Computed values

| compound | space group | system | lab value | functional | result |
|---|---|---|---|---|---|
| La₃₁Sr | Pm3̄m | - | - | r2SCAN | ρ 5.86 g/cm^3; atomisation energy per atom 3.86 eV atom⁻¹; electronic DOS g(E_F) 1.231 per eV per atom |
| AgPPd₅ | P4/mmm | - | - | r2SCAN | ρ 10.42 g/cm^3; decomposition energy (negative if stable) 6 meV atom⁻¹; atomisation energy per atom 4.15 eV atom⁻¹; electronic DOS g(E_F) 0.38 per eV per atom |
| CN₂₃Ti₃₆Zn₆ | Cm | no spin | - | r2SCAN | ρ 5.47 g/cm^3; atomisation energy per atom 5.98 eV atom⁻¹; electronic DOS g(E_F) 0.448 per eV per atom |
| Ca₂MnN₃ | Cmce | - | - | r2SCAN | ρ 3.63 g/cm^3; decomposition energy (negative if stable) -75 meV atom⁻¹; atomisation energy per atom 4.61 eV atom⁻¹ |
| HfN₅Zr₅ | C2/m | - | - | r2SCAN | ρ 8.13 g/cm^3; decomposition energy (negative if stable) 15 meV atom⁻¹; atomisation energy per atom 7.13 eV atom⁻¹; electronic DOS g(E_F) 0.40 per eV per atom |
| WNiP2 | P63/mmc | - | - | r2SCAN | ρ 9.42 g/cm^3; decomposition energy (negative if stable) -46 meV atom⁻¹; atomisation energy per atom 5.36 eV atom⁻¹; electronic DOS g(E_F) 0.24 per eV per atom |
| BaGa₂GeS₆ | P1 | - | BaGa2GeS6 (trigonal, R3): density = 3.89 g/cm³ (calculated from lattice parameters, X-ray) | r2SCAN | ρ 3.80 g/cm^3; decomposition energy (negative if stable) -9 meV atom⁻¹; atomisation energy per atom 4.03 eV atom⁻¹ |
| Ag₃Pd₂ | R3̄m | - | - | r2SCAN | ρ 11.01 g/cm^3; decomposition energy (negative if stable) 10 meV atom⁻¹; atomisation energy per atom 3.43 eV atom⁻¹; electronic DOS g(E_F) 0.43 per eV per atom |
| Bi₈O₄₈SnSr₁₆Y₇ | P1̄ | - | - | r²SCANh | ρ 6.48 g/cm^3; decomposition energy (negative if stable) 20 meV atom⁻¹ |
| MgRu2Sb | Fm-3m | - | - | r²SCAN+rVV10 | ρ 9.55 g/cm^3; decomposition energy (negative if stable) 25 meV atom⁻¹; atomisation energy per atom 4.74 eV atom⁻¹; electronic DOS g(E_F) 0.35 per eV per atom |
| Co₃Ni₂ | R3̄m | - | - | r2SCAN | ρ 9.17 g/cm^3; decomposition energy (negative if stable) 31 meV atom⁻¹; atomisation energy per atom 4.69 eV atom⁻¹; electronic DOS g(E_F) 0.89 per eV per atom |
| AlDy₂Ga₂ | Immm | - | - | r2SCAN | ρ 7.57 g/cm^3; decomposition energy (negative if stable) 53 meV atom⁻¹; electronic DOS g(E_F) 0.64 per eV per atom |